clean rhodium (111) surface, ordered monolayer of the phosphonic acid C6H2F5O3P (R-PO(OH)2 → RPO3H* + ½ H2, R = pentafluorophenyl); BEEF-vdW on rev-vdW-DF2 geometries (remark: not checked against measurements; a small difference, which magnifies errors); reaction energy per added molecule (on going from 2.68 to 3.22 per nm², negative if favourable): -1.7 eV; reaction energy per added molecule (on going from 3.22 to 4.02 per nm², negative if favourable): -2.1 eV
bare tetragonal SrTiO3(001), TiO2-ended, ordered monolayer of the amine C6H7N (R-NH2 → RNH2*, R = phenyl); optB88-vdW on rev-vdW-DF2 geometries (remark: not checked against measurements; a small difference, which magnifies errors; at one density or more, not every molecule is bonded to the surface); reaction energy per added molecule (on going from 3.30 to 4.95 per nm², negative if favourable): -1.0 eV
clean rutile SnO2(110) slab, ordered monolayer of the phosphonic acid C6H7O3P (R-PO(OH)2 → RPO3H* + H*, R = phenyl, H* on a surface anion); rev-vdW-DF2 (remark: not checked against measurements; sensitive to the slab's thickness; a small difference, which magnifies errors; at one density or more, a proton has passed between the heads, so the equation gives their average form; at one density or more, protons moved, so the layer isn't quite the equation's product); reaction energy per added molecule (on going from 2.33 to 3.11 per nm², negative if favourable): -2.3 eV
clean AlN(10-10) surface, ordered monolayer of the carboxylic acid C7H6O2 (R-COOH → RCOO* + H*, R = phenyl, H* on a surface anion); BEEF-vdW on rev-vdW-DF2 geometries (remark: not checked against measurements; a small difference, which magnifies errors); reaction energy per added molecule (on going from 2.59 to 3.24 per nm², negative if favourable): -4.7 eV; reaction energy per added molecule (on going from 3.24 to 4.32 per nm², negative if favourable): -2.6 eV
bare (1-102) surface of α-Al2O3, ordered monolayer of the carboxylic acid C13H26O2 (R-COOH → RCOO* + H*, R = dodecyl, H* on a surface anion); r2SCAN+rVV10 on rev-vdW-DF2 geometries (remark: not checked against measurements; a small difference, which magnifies errors); reaction energy per added molecule (on going from 2.74 to 4.11 per nm², negative if favourable): -4.5 eV
bare rutile TiO2(110), ordered monolayer of the carboxylic acid C7H5F9O2 (R-COOH → RCOO* + H*, R = 1H,1H,2H,2H-perfluorohexyl, H* on a surface anion); rev-vdW-DF2 (remark: not checked against measurements; sensitive to the slab's thickness; a small difference, which magnifies errors); reaction energy per added molecule (on going from 2.09 to 2.61 per nm², negative if favourable): -2.0 eV